Computed values

BaIr2BP (I4mm), neutral Ir vacancy defect, 25-site supercell by r2SCAN+SOC => density of electronic states g(E) within roughly 0.4 eV on either side of the Fermi level 0.353 states/eV per atom
Fe3Co7Pd2 (Pmmm), neutral Pd antisite on the Fe site (next to 8 Co and 4 Fe), 36-site supercell by DFT (PBEsol) => density of electronic states g(E) within roughly 0.4 eV on either side of the Fermi level 0.971 states/eV per atom, spin polarization near the Fermi level -55.21 %, total spin magnetic moment of the cell 59.07 Bohr magnetons, largest single-site spin moment (m_max) 2.814 Bohr magnetons
Cu3AsS4 (P-43m) by AM05 => density of electronic states g(E) within roughly 0.4 eV on either side of the Fermi level 0.396 states/eV per atom
NbW3S7Se (Cm), substitutional As impurity at the S site (site 4 of 7), substitution level 1/14 by HSE12 => density of electronic states g(E) within roughly 0.4 eV on either side of the Fermi level 0.178 states/eV per atom
Ru2PO5 (I4_1/amd) by DFT (PBEsol) => density of electronic states g(E) within roughly 0.4 eV on either side of the Fermi level 0.199 states/eV per atom
Sc2BiS (Pmmn) by DFT (PBEsol) => density of electronic states g(E) within roughly 0.4 eV on either side of the Fermi level 0.571 states/eV per atom
Ga2B5N6P (R3m), substitutional C impurity at the N site (site 1 of 6), dopant: C, 4.17% by r2SCAN+SOC => density of electronic states g(E) within roughly 0.4 eV on either side of the Fermi level 0.018 states/eV per atom
Hf2Zr2TiSe10 (P3m1), neutral Zr-on-Hf antisite (site 1 of 2), 45-atom cell by rVV10 => density of electronic states g(E) within roughly 0.4 eV on either side of the Fermi level 0.216 states/eV per atom
BaPt2Au3 (P6/mmm) by r2SCAN+SOC (remark: doubtful) => density of electronic states g(E) within roughly 0.4 eV on either side of the Fermi level 0.401 states/eV per atom
Rh4NiPt3Ge4 (P-43m) by optB86b-vdW => density of electronic states g(E) within roughly 0.4 eV on either side of the Fermi level 0.421 states/eV per atom, formation energy referenced to the F-43m phases of RhPtGe and RhNiGe 7.495 meV/atom
Cr3Si-type Nb3Rh, substitutional Mo impurity at the Nb site, substitution level 1/24 by r2SCAN+SOC => density of electronic states g(E) within roughly 0.4 eV on either side of the Fermi level 0.846 states/eV per atom
Ti3Fe8Pt (P3m1), neutral Ti vacancy (next to 12 Fe, 1 Pt and 3 Ti), 36-atom cell by r2SCAN+rVV10 (remark: doubtful) => density of electronic states g(E) within roughly 0.4 eV on either side of the Fermi level 0.721 states/eV per atom, spin polarization near the Fermi level -36.91 %, total spin magnetic moment of the cell 49.41 Bohr magnetons, largest single-site spin moment (m_max) 2.662 Bohr magnetons
Cu2TiTe3, I substituting for Te (next to 3 Cu and 2 Ti) in a sheet, 16.7% I by HSE06 hybrid DFT => density of electronic states g(E) within roughly 0.4 eV on either side of the Fermi level 0.349 states/eV per atom
YNi2In (P6_3/mmc), neutral Ni vacancy defect, 32-site supercell by N12 => density of electronic states g(E) within roughly 0.4 eV on either side of the Fermi level 0.685 states/eV per atom
MgRh3B (Pm-3m), neutral B-on-Rh antisite, 35-atom cell by DFT (PBEsol) => density of electronic states g(E) within roughly 0.4 eV on either side of the Fermi level 0.728 states/eV per atom
MgRuO3 (P6_322) by N12 => density of electronic states g(E) within roughly 0.4 eV on either side of the Fermi level 0.594 states/eV per atom, isotropic shear modulus μ (Hill approximation) 67.76 GPa, VRH Young's modulus 174.2 GPa, elastic constant C11 192.4 GPa, elastic constant C12 89.99 GPa, elastic constant C13 58.38 GPa
Mg3Rh3In (R-3m), neutral Rh antisite on the Mg site, 28-site supercell by SCAN+rVV10 => density of electronic states g(E) within roughly 0.4 eV on either side of the Fermi level 0.437 states/eV per atom
Fe13Ga3 (Amm2), Zn substituting for Ga (next to 12 Fe and 2 Ga), 1 in 6 by r2SCAN+rVV10 => density of electronic states g(E) within roughly 0.4 eV on either side of the Fermi level 0.503 states/eV per atom, spin polarization near the Fermi level -36.50 %, total spin magnetic moment of the cell 67.94 Bohr magnetons, largest single-site spin moment (m_max) 2.796 Bohr magnetons
CaAg2GaS4 (I-42m) by r2SCAN meta-GGA => density of electronic states g(E) within roughly 0.4 eV on either side of the Fermi level 0.232 states/eV per atom
CoCuIn (Cmcm), substitutional Au impurity at the Co site, substitution level 1/8 by HSE06 hybrid DFT => density of electronic states g(E) within roughly 0.4 eV on either side of the Fermi level 0.261 states/eV per atom, spin polarization near the Fermi level -2.80 %, total spin magnetic moment of the cell 1.698 Bohr magnetons, largest single-site spin moment (m_max) 1.984 Bohr magnetons
hexagonal Ta2N (P-31m), substitutional Pb impurity at the Ta site, substitution level 1/18 by rev-vdW-DF2 => density of electronic states g(E) within roughly 0.4 eV on either side of the Fermi level 0.382 states/eV per atom
Hf7TaC6N2 (Cm), neutral Hf vacancy defect (site 7 of 7), 48-site supercell by DFT (PBEsol) => density of electronic states g(E) within roughly 0.4 eV on either side of the Fermi level 0.192 states/eV per atom
Y3TiGa12 (P4/mmm), neutral Ti antisite on the Y site (site 1 of 2), 32-site supercell by HSE06 hybrid DFT => density of electronic states g(E) within roughly 0.4 eV on either side of the Fermi level 0.354 states/eV per atom
Nb2PtNi (P4/mmm), substitutional Zn impurity at the Ni site, substitution level 1/8 by r2SCAN meta-GGA => density of electronic states g(E) within roughly 0.4 eV on either side of the Fermi level 0.669 states/eV per atom
SnSi3C2Ge2 (P3m1), neutral Ge-on-Si antisite (site 1 of 6), 48-atom cell by r2SCAN+D3(BJ) => density of electronic states g(E) within roughly 0.4 eV on either side of the Fermi level 0.100 states/eV per atom
Ta3Pd7Au2 (I4/mmm) by r2SCAN meta-GGA => density of electronic states g(E) within roughly 0.4 eV on either side of the Fermi level 0.458 states/eV per atom
TiMo3S5Se3 (Cm), neutral S-on-Mo antisite (site 2 of 3), 24-atom cell by r2SCAN+D3(BJ)-ATM => density of electronic states g(E) within roughly 0.4 eV on either side of the Fermi level 0.359 states/eV per atom
Mn3Pt5 (P2/m), neutral Mn vacancy defect (next to 2 Mn and 10 Pt), 32-site supercell by r2SCAN meta-GGA => density of electronic states g(E) within roughly 0.4 eV on either side of the Fermi level 0.568 states/eV per atom, spin polarization near the Fermi level 1.21 %, total spin magnetic moment of the cell 4.528 Bohr magnetons, largest single-site spin moment (m_max) 4.159 Bohr magnetons
Ni2ZrGe2 (I4/mmm) by HSE06 hybrid DFT => density of electronic states g(E) within roughly 0.4 eV on either side of the Fermi level 0.394 states/eV per atom
Rh4NiSi2 (R-3m), Ge substituting for Si, 1 in 8 by DFT (PBEsol) => density of electronic states g(E) within roughly 0.4 eV on either side of the Fermi level 0.824 states/eV per atom
PtNb2S6, neutral Nb vacancy in a sheet, 27-atom cell by r2SCAN meta-GGA (remark: doubtful: the average over energy may be far from the value at the Fermi level itself, and can even change the other way) => density of electronic states g(E) within roughly 0.4 eV on either side of the Fermi level 0.171 states/eV per atom
NaMo6Se8 (R-3), neutral Se vacancy (next to 4 Mo), 30-atom cell by GFN1-xTB (tight binding) => density of electronic states g(E) within roughly 0.4 eV on either side of the Fermi level 0.740 states/eV per atom